Simulation summary

With PBEsol, we obtain for V6AlGa in P-4m2 (-1.5% biaxial strain in the (001) plane) a magnetic moment of 0.0 μB per atom.